DFT results

LDA predicts that LiYNiSi [F4̄3m] has a C44 of 48.26 GPa, a Poisson's ratio (Hill) of 0.292, a polycrystalline longitudinal sound velocity of 5.894 km/s, an isotropic aggregate V_S of 3.194 km/s and a Debye temperature Θ_D from the average sound velocity of 438.2 K.